With r2SCAN meta-GGA, we obtain for tetragonal HO3ScSr2 (I4mm, #107) a conduction-band effective mass of 2.21 m0.
With r2SCAN+D3(BJ)-ATM, we obtain for rhombohedral MoN3TaW (R3, #146) a DOS within ~0.2 eV of EF of 0.474 states/eV per atom.
With r2SCAN meta-GGA, we obtain for trigonal C2TaW (P-3m1, #164) a DOS within ~0.4 eV of EF of 0.390 states/eV per atom.
Calculations on stannite-type CuGaSe4Zn2 with evGW0@r2SCAN yield a calculated energy band gap of 1.58 eV.
Calculations on tetragonal Cu4MnSe4 (I-42m, #121) (pressure: 16 GPa) with N12 yield a volume per atom of 16.1 Å^3/atom.
Calculations on tetragonal ScYZn2 (P4/mmm, #123) with HSE06 hybrid DFT yield an elastic Debye temperature θD of 352.4 K.
Calculations on triclinic OsP4Si4 (P1, #1) (+1.5% strain applied along the [010] axis) with DFT-LDA yield a calculated Eg^dir of 1.791 eV.
Calculations on tetragonal Ca2GaInN2 (P4mm, #99) (pressure: 9 GPa) with r2SCAN meta-GGA yield a lowest zone-centre optic mode frequency (negative when imaginary) of 120.5 cm-1.
With PBE0, we obtain for Cd2MnS3 (P63mc) (+3% biaxial strain in the (11-20) plane) (remark: not the ground state) a calculated energy band gap of 2.44 eV.
Calculations on orthorhombic ordered Hf1.75Ti0.25N (Imm2, #44) with r2SCAN meta-GGA yield a formation enthalpy of -1.35 eV per atom.
Calculations on monoclinic Pd2SSe5Sn2 (Cm, #8) with HSE06 hybrid DFT (remark: doubtful: it includes the strain energy of another functional's geometry) yield a mixing enthalpy with respect to C2/m PdSnSe3 and C2/m PdSnS3 of -4.318 meV atom⁻¹.
Calculations on hexagonal AlC2Nb4Sn (P-6m2, #187) with PET-OMAD-S (machine-learned potential) yield a lowest zone-centre optic mode frequency (negative when imaginary) of 74.18 cm-1.
Calculations on trigonal KLiO2Zn (P3m1, #156) with GGA-PBEsol yield a volume per atom of 12.5 Å^3/atom.
Calculations on orthorhombic BaP (Immm, #71) with r2SCAN meta-GGA yield a density ρ of 3.966 g/cc, a mean nearest-neighbor separation of 2.755 Å, a lattice constant a of 4.806 Å, a unit-cell parameter b of 7.073 Å, a c-axis lattice parameter of 8.292 Å and an average distance from the Ba site to its 7 nearest neighbors of 3.361 Å.
Calculations on hexagonal Al3Ir2PtTi3 (P-62m, #189) with SevenNet-l3i5 (machine-learned potential) yield a lowest zone-centre optic mode frequency (negative when imaginary) of 68.23 cm-1.
Calculations on tetragonal AlBGa2Sb4 (P-42m, #111) with GGA-PBEsol yield a volume per atom of 25.8 Å^3/atom.
Calculations on MoCu (P63/mmc) with HISS yield a DOS within ~0.2 eV of EF of 0.700 states/eV per atom and an average vF of 3.783 10⁵ m/s.
With HSE06 hybrid DFT, we obtain for orthorhombic Cd3S2Te3Zn2 (Imm2, #44) a mean bond length at the Zn site for 4-fold coordination of 2.584 Å.
With GGA-PBEsol, we obtain for zinc-blende ZnS (F-43m, #216) (-1% equibiaxial strain in (111)) a lowest zone-centre optic mode frequency (negative when imaginary) of 285.0 cm-1, a lattice thermal conductivity at 300 K, averaged over x, y and z of 44.37 W m⁻¹ K⁻¹, a κph(300 K) perpendicular to the c axis of 43.36 W m⁻¹ K⁻¹, a c-axis phonon thermal conductivity κph at T = 300 K of 46.38 W m⁻¹ K⁻¹ and an average lattice thermal conductivity of the isotopically pure crystal at 300 K of 52.00 W m⁻¹ K⁻¹. Experiment gives unstrained ZnS (zincblende, F-43m) a thermal conductivity of 26 W/(m K) (300 K), a thermal conductivity of 0.264 W/(cm K) (273 K) and a thermal conductivity of 26.4 W/(m K) (273 K, natural mineral).
Calculations on tetragonal InIrRhTi (I-4m2, #119) (-1% equibiaxial strain in (001)) with HSE06 hybrid DFT yield a lowest zone-centre optic mode frequency (negative when imaginary) of 142.9 cm-1.
Calculations on tetragonal CdPtSc (I4mm, #107) with WC yield a DOS within ~0.2 eV of EF of 0.326 states/eV per atom and an average vF of 5.419 10⁵ m/s.
With r2SCAN meta-GGA, we obtain for monoclinic IrP2RhS2 (P2_1, #4) (remark: doubtful) a harmonic mean of the directional hole effective masses of 0.582 m0.
With GGA-PBEsol, we obtain for NaSnH (Ama2) an elastic Debye temperature θD of 197.9 K.
Calculations on monoclinic Nb2Re3 (C2/m, #12) with r2SCAN meta-GGA yield an average distance from the Re site to its 8 nearest neighbors of 2.741 Å.